With PBE+D3(BJ), we obtain for a nanosheet of WSSe in R3m, no. 160 (3 layers thick) (remark: doubtful: the gap is so narrow that the bands may be inverted) a mean electron effective mass of 0.64 electron masses. With DFT (PBEsol), we obtain for YNiSb in F-43m a mean electron effective mass of 0.76 electron masses. With optB88-vdW, we obtain for In3Se2S in Cm, no. 8 a mean electron effective mass of 0.08 electron masses. Calculations on Ga4AlSb2As3 in Cm, no. 8 with PBE+D3(BJ) (remark: doubtful: the gap is so narrow that the bands may be inverted) yield a mean electron effective mass of 0.03 electron masses. With DFT (PBEsol), we obtain for YInSi2O7 in C2, no. 5 a mean electron effective mass of 0.46 electron masses. Calculations on Se in P3_121, no. 152 with PBE+D4 yield a mean electron effective mass of 0.08 electron masses. With DFT (PBE), we obtain for ScBiSb2Se3Te3 in Pm, no. 6 (remark: doubtful) a mean electron effective mass of 0.40 electron masses. Calculations on BiSi2NbO8 in I-4m2, no. 119 with DFT (PBE) yield a mean electron effective mass of 1.35 electron masses. Calculations on In2Al3GaSb2As4 in C2, no. 5 with DFT (PBEsol) yield a mean electron effective mass of 0.04 electron masses. Calculations on BaLa2ZrO6 in P21/c with DFT (PBEsol) yield a mean electron effective mass of 0.65 electron masses. Calculations on Hf2Zr3S10 in C2/m, no. 12 with vdW-DF-cx (remark: doubtful: differences from other cells or methods may come from unequal k-meshes, smearings or other settings) yield a mean electron effective mass of 0.62 electron masses. Calculations on InGaAl2Sb4 in Cm, no. 8 with DFT (r2SCAN) yield a mean electron effective mass of 0.06 electron masses.